Q: What does DFT (r2SCAN) give for the (100) surface of GdSi (space group Pnma) (ending in Gd over Si)?
A: The local magnetic moment of the topmost Gd atoms is 7.20 Bohr magnetons.

Q: What does DFT (r2SCAN) give for the (001) surface of BaMnGe (space group P4/nmm) (ending in Ba over Ge)?
A: The local magnetic moment of the topmost Mn atoms is 4.06 Bohr magnetons.

Q: What does r2SCAN+U give for the (100) surface of SrFeP2O7 (space group P21/c) (ending in SrO over PO)?
A: The local magnetic moment of the topmost Fe atoms is 3.28 Bohr magnetons.

Task: estimate the DFT (r2SCAN) result for a tetragonal YbOs2Si2(1 0 1) slab (space group I4/mmm, no. 139) (a half-occupied layer of Yb termination above Os).
Answer: local magnetic moment of the topmost Yb atoms 0.05 Bohr magnetons

Q: What does r2SCAN+rVV10 give for a triclinic C5H5CoN5O3(0 1 0) slab (space group P-1, no. 2) (N termination above H)?
A: The local magnetic moment of the topmost Co atoms is 2.54 Bohr magnetons.

Q: What does DFT (r2SCAN) give for the (001) surface of WFeB (space group Pnma) (ending in Fe over B)?
A: The local magnetic moment of the topmost Fe atoms is 2.89 Bohr magnetons.

Q: What does DFT (r2SCAN) give for a monoclinic Mn3Pd7(0 0 1) slab (space group C2/m, no. 12) (a half-occupied layer of Mn termination above Pd and Pd)?
A: The local magnetic moment of the topmost Mn atoms is 4.29 Bohr magnetons.

Q: What does DFT (r2SCAN) give for a trigonal Mg2Rh3Te(10-10) slab (space group P-3m1, no. 164) (a half-occupied layer of RhTe termination above MgRh)?
A: The local magnetic moment of the topmost Rh atoms is 0.11 Bohr magnetons.

Q: What does r2SCAN+U give for a triclinic Cs3MnO3(0 0 1) slab (space group P-1, no. 2) (O termination above Cs) (remark: The ionisation energy lies outside the usual range, so it may be wrong)?
A: The local magnetic moment of the topmost Mn atoms is 3.13 Bohr magnetons.

Q: What does DFT (r2SCAN) give for an orthorhombic CoPt(0 0 1) slab (space group Pmma, no. 51) (Co termination above Pt)?
A: The local magnetic moment of the topmost Co atoms is 2.18 Bohr magnetons and the local magnetic moment of the topmost Pt atoms is 0.40 Bohr magnetons.

Q: What does DFT (r2SCAN) give for a hexagonal Y2In(11-20) slab (space group P63/mmc, no. 194) (Y2In termination above Y2In)?
A: The local magnetic moment of the topmost Y atoms is 0.23 Bohr magnetons.

Q: What does r2SCAN+rVV10 give for a triclinic C14H20CoCuN4O12(-1 1 1) slab (space group P-1, no. 2) (H termination above H and O)?
A: The local magnetic moment of the topmost Cu atoms is 0.63 Bohr magnetons and the local magnetic moment of the topmost Co atoms is 2.59 Bohr magnetons.

Q: What does DFT (r2SCAN) give for a tetragonal Fe5Al2Si(1 0 0) slab (space group I4/mmm, no. 139) (Fe5Al2Si termination above Fe5Al2Si)?
A: The local magnetic moment of the topmost Fe atoms is 2.68 Bohr magnetons.

Task: estimate the r2SCAN+rVV10 result for an orthorhombic Cs2MnSnTe4(0 0 1) slab (space group Fddd, no. 70) (Cs termination above 2 Te).
Answer: local magnetic moment of the topmost Mn atoms 4.37 Bohr magnetons

Q: What does DFT (r2SCAN) give for the (10-12) surface of GdCuO2 (space group P63/mmc) (ending in half a plane of O over half a plane of O and CuO)?
A: The local magnetic moment of the topmost Gd atoms is 6.79 Bohr magnetons.

Q: What does r2SCAN+U give for the (11-20) surface of NiSnO3 (space group R3c) (ending in O over 2 O)?
A: The local magnetic moment of the topmost Ni atoms is 1.65 Bohr magnetons.